Compound	Symmetry	Case	Method	Remark	Result
ferroelectric o-phase (Pca21) HfO₂ (001) layer between two grounded Ti-terminated TiN (111) contacts	-	6 cation planes thick, rock-salt TiN strained to fit the film, abrupt single-domain model, polarization counted from cubic fluorite, at the interface that the polarization points toward	r2SCAN+rVV10	not checked against measurements	areal density of contacts from the film's O to the electrode's Ti 12.7 per nm²; shortest length of contacts from the film's O to the electrode's Ti 1.98 Å; mean length of contacts from the film's O to the electrode's Ti 2.12 Å; areal density of contacts from the film's Hf to the electrode's Ti 28.0 per nm²; shortest length of contacts from the film's Hf to the electrode's Ti 2.84 Å; mean length of contacts from the film's Hf to the electrode's Ti 3.30 Å
InGaZnO4	P2/m	Hf on In's site next to a vacancy of O, with its cations ordered, on the In site with 6 O neighbours at a mean 2.19 Å and the O site with 3 In + 1 Zn neighbours at a mean 2.12 Å, net spin 1 μB at charge +2 and 0 μB at charge +1, in a metastable form at charge +2	HISS	one charge is never the lowest (negative U); the pair isn't bound at some charges	mass-weighted displacement ΔQ between the charge states (+2/+1) 6.06 amu^½ Å; largest displacement of an atom between the charge states (+2/+1) 0.62 Å